Computed values

[r²SCAN] Y2PdAuGa4 in #38: Bader volume averaged over Y sites = 15.5 Å³, Bader volume averaged over Pd sites = 21.9 Å³, Bader volume averaged over Au sites = 24.8 Å³, Bader volume averaged over Ga sites = 17.9 Å³